Calculated properties

| Formula | Symmetry | System | Method | Remark | Result |
|---|---|---|---|---|---|
| tetragonal Cd1 Cu2 S4 Ti1 | I4̄2m | - | PBEsol | - | computed smallest direct gap 0.814 eV |
| rhombohedral F6 Pb1 Pd1 | R3̄m | - | LDA | - | volume 12 Å³ per atom |
| tetragonal As1 B2 Sb1 | P4̄m2 | - | r2SCAN | - | computed smallest direct gap 1.015 eV |
| ζ′-Au₅Sn | - | +1.5% [0001] uniaxial strain | PBEsol | without LO-TO splitting | top optical phonon 135 cm⁻¹ |
| trigonal As2 Ca2 Sr1 | P3̄m1 | under biaxial strain of +1.2% in the (0001) plane | mBEEF | - | volume 32 Å³ per atom |
| SnWS2Te2 | P3m1 | - | HSE12 | - | computed band gap 0.0 eV |
| tetragonal Cu1 Ni1 Te1 | P4/nmm | - | r²SCAN+rVV10 | - | volume 16 Å³ per atom |
| tetragonal Na3 Sb1 Se4 | I4̄2m | - | HSE06 | - | computed smallest direct gap 2.684 eV |
| rhombohedral C3 N1 Nb6 | R3 | - | HSE06 | - | computed band gap 0.0 eV |
| orthorhombic Al3 Cu2 Sc2 Zn1 Zr1 | Amm2 | - | PBEsol | - | shear modulus (Hill average) 55.83 GPa; Young's modulus (Hill average) 142.8 GPa; Poisson's ratio (Hill average) 0.279; longitudinal speed of sound in a polycrystal 6.003 km/s; transverse speed of sound in a polycrystal 3.325 km/s; elastic Debye temperature 432.2 K |
| hexagonal Cu1 La1 Si1 | P6₃/mmc | - | HSE06 | - | lowest optical phonon at the zone centre (negative if imaginary) 84.55 cm⁻¹ |
| cubic Al1 Nb1 O6 Sr2 | Fm3̄m | +4.5% [111] uniaxial strain | PBEsol | doubtful: two programs disagree under PBEsol | lowest optical phonon at the zone centre (negative if imaginary) -55.38 cm⁻¹ |